C5Ca2Ni3Sr2 (space group C2/m) was studied in r2SCAN, where its interband ε2 (0.5 eV) equals 6.8, its interband ε2 (0.75 eV) equals 13, its interband ε2 (1 eV) equals 15, its interband ε2 (1.25 eV) equals 13, its interband ε2 (1.5 eV) equals 11 and its interband ε2 (2 eV) equals 7.8.
Ca2NiRhSn2 (space group Pmc21) was studied in r2SCAN, where its interband ε2 (3 eV) equals 8.3 and its interband ε2 (5 eV) equals 6.1.
CuP2Sc (space group Fmm2) was studied in r2SCAN, where its interband ε2 (3 eV) equals 17 and its interband ε2 (5 eV) equals 10.
Within r2SCAN, Rh3In4 (space group R-3m) is found to have an interband ε2 (3 eV) of 7.5 and an interband ε2 (5 eV) of 7.8.
Cu2LaSi2Sr (space group P-3m1) was studied in r2SCAN, where its interband ε2 (3 eV) equals 9.8 and its interband ε2 (5 eV) equals 7.7.
Ba3Sn4Zn4 (space group Immm) was studied in r2SCAN, where its interband ε2 (3 eV) equals 13 and its interband ε2 (5 eV) equals 5.9.
Within r2SCAN, GePd5Sb (space group P4/mmm) is found to have an interband ε2 (0.5 eV) of 75, an interband ε2 (0.75 eV) of 57, an interband ε2 (1 eV) of 38, an interband ε2 (1.25 eV) of 30, an interband ε2 (1.5 eV) of 27 and an interband ε2 (2 eV) of 17.
Within r2SCAN, Ti2N (space group R-3m) is found to have an interband ε2 (3 eV) of 15 and an interband ε2 (5 eV) of 8.1.
Ge5Sr (space group Imma) was studied in r2SCAN, where its interband ε2 (3 eV) equals 21 and its interband ε2 (5 eV) equals 6.9.
Within r2SCAN, Ba2GaIn3Zn4 (space group P-4m2) is found to have an interband ε2 (0.5 eV) of 33, an interband ε2 (0.75 eV) of 22, an interband ε2 (1 eV) of 26, an interband ε2 (1.25 eV) of 25, an interband ε2 (1.5 eV) of 21 and an interband ε2 (2 eV) of 16.
BaSr5Zn6 (space group Cmmm) was studied in r2SCAN, where its interband ε2 (0.5 eV) equals 65, its interband ε2 (0.75 eV) equals 45, its interband ε2 (1 eV) equals 22, its interband ε2 (1.25 eV) equals 12, its interband ε2 (1.5 eV) equals 9.4 and its interband ε2 (2 eV) equals 11.
Within r2SCAN, Sc6Cu5In (space group Cmmm) is found to have an interband ε2 (0.5 eV) of 74, an interband ε2 (0.75 eV) of 26, an interband ε2 (1 eV) of 13, an interband ε2 (1.25 eV) of 10, an interband ε2 (1.5 eV) of 10 and an interband ε2 (2 eV) of 9.2.
GaPd2Sr5 (space group I4/mcm) was studied in r2SCAN, where its interband ε2 (3 eV) equals 5.0 and its interband ε2 (5 eV) equals 2.9.
AuPd4Sb (space group C2/m) was studied in r2SCAN, where its interband ε2 (3 eV) equals 11 and its interband ε2 (5 eV) equals 6.9.
Within r2SCAN, CScSeZr (space group P63mc) is found to have an interband ε2 (3 eV) of 10 and an interband ε2 (5 eV) of 9.7.
Within r2SCAN+rVV10, CuS2TeTlZr (space group Cmcm) is found to have an interband ε2 (3 eV) of 7.1 and an interband ε2 (5 eV) of 8.1.
Within r2SCAN, MgRu4Zr5 (space group P4/mmm) is found to have an interband ε2 (3 eV) of 16 and an interband ε2 (5 eV) of 13.
Nb3RuIr2 (space group Cmmm) was studied in r2SCAN, where its interband ε2 (3 eV) equals 25 and its interband ε2 (5 eV) equals 15.
Au3Ga4La (space group P4/mmm) was studied in r2SCAN, where its interband ε2 (0.5 eV) equals 74, its interband ε2 (0.75 eV) equals 43, its interband ε2 (1 eV) equals 28, its interband ε2 (1.25 eV) equals 25, its interband ε2 (1.5 eV) equals 18 and its interband ε2 (2 eV) equals 20.
Bi8Ca4Pd3 (space group P-4m2) was studied in r2SCAN+rVV10, where its interband ε2 (3 eV) equals 5.2 and its interband ε2 (5 eV) equals 5.9.
Within r2SCAN, Ca2Ag3Ge2 (space group C2/m) is found to have an interband ε2 (0.5 eV) of 42, an interband ε2 (0.75 eV) of 34, an interband ε2 (1 eV) of 35, an interband ε2 (1.25 eV) of 24, an interband ε2 (1.5 eV) of 23 and an interband ε2 (2 eV) of 16.
Ca2Ge3Pt4Si (space group P-4m2) was studied in r2SCAN, where its interband ε2 (3 eV) equals 6.9 and its interband ε2 (5 eV) equals 6.9.
Within r2SCAN, Fe3Co4Ge2 (space group P-3m1) is found to have an interband ε2 (3 eV) of 15 and an interband ε2 (5 eV) of 7.4.
Ga8La3 (space group Immm) was studied in r2SCAN, where its interband ε2 (3 eV) equals 18 and its interband ε2 (5 eV) equals 8.3.
Within r2SCAN, Y2PtAs2 (space group P63mc) is found to have an interband ε2 (3 eV) of 12 and an interband ε2 (5 eV) of 9.5.
Within r2SCAN, Co3CrTa2 (space group R-3m) is found to have an interband ε2 (3 eV) of 20 and an interband ε2 (5 eV) of 11.
Within r2SCAN, Ba2Mg3Cd (space group P63/mmc) is found to have an interband ε2 (0.5 eV) of 54, an interband ε2 (0.75 eV) of 50, an interband ε2 (1 eV) of 45, an interband ε2 (1.25 eV) of 27, an interband ε2 (1.5 eV) of 27 and an interband ε2 (2 eV) of 12.
Within r2SCAN, B2Co5SiZn2 (space group P4/mbm) is found to have an interband ε2 (0.5 eV) of 55, an interband ε2 (0.75 eV) of 39, an interband ε2 (1 eV) of 31, an interband ε2 (1.25 eV) of 32, an interband ε2 (1.5 eV) of 27 and an interband ε2 (2 eV) of 17.
Within r2SCAN, Hf2InP (space group R-3m) is found to have an interband ε2 (3 eV) of 15 and an interband ε2 (5 eV) of 8.8.
Within r2SCAN, AuCuGa2Y (space group P4/nmm) is found to have an interband ε2 (0.5 eV) of 39, an interband ε2 (0.75 eV) of 35, an interband ε2 (1 eV) of 28, an interband ε2 (1.25 eV) of 21, an interband ε2 (1.5 eV) of 20 and an interband ε2 (2 eV) of 13.
Within r2SCAN, As2Ni7Sb2Ti (space group I4/mmm) is found to have an interband ε2 (3 eV) of 16 and an interband ε2 (5 eV) of 7.6.
Pd2PtZn3 (space group P4/mmm) was studied in r2SCAN, where its interband ε2 (0.5 eV) equals 27, its interband ε2 (0.75 eV) equals 13, its interband ε2 (1 eV) equals 12, its interband ε2 (1.25 eV) equals 12, its interband ε2 (1.5 eV) equals 11 and its interband ε2 (2 eV) equals 11.